When Nb3CrGaN [P213] is calculated with r2SCAN meta-GGA, the E_f is -0.6 eV/atom.
We ran r2SCAN meta-GGA on tetragonal Rb2K2ZrPo4 [P-4] and found that its calculated energy band gap is 2.1 eV.
When hexagonal Zr2FeN [P6_3/mmc] is calculated with DFT (PBEsol), the rigidity modulus is 80 GPa and the elastic modulus (E) is 208 GPa.
When MgNb2O4 [Pbcm] is calculated with r2SCAN meta-GGA, the calculated minimum direct band gap is 1.85 eV.
When orthorhombic trigermanium tetranitride [Pmn2_1] is calculated with r2SCAN meta-GGA, the total magnetic moment per atom is 0.0 μ_B/atom.
When monoclinic CaNiScO4 [P2_1/c] is calculated with r2SCAN+U, the volume per atom is 11 Å3/atom.
When the (100) surface of cubic perovskite potassium metatantalate is calculated with r2SCAN meta-GGA, the E_vac − E_VBM is 4.7 eV.
We ran r2SCAN+U on monoclinic NiGaO3 [P2_1/c] and found that its total magnetic moment per atom is 0.2 μ_B/atom.
We ran r2SCAN meta-GGA on the (110) surface of Ni2Pd4CuAu [P4/mmm] and found that its surface energy is 1.6 J/m^2.
When the (110) surface of triclinic Mg2TiNbO5N [P1] is calculated with r2SCAN meta-GGA, the surface energy is 1.2 J/m^2.
We ran r2SCAN+rVV10 on ScGeO2(BO3) [P21/c] and found that its volume per atom is 10 Å3/atom.
When triclinic Na2Be2Ni7ScAl12O36 [P1] is calculated with r2SCAN meta-GGA, the compression modulus is 200 GPa.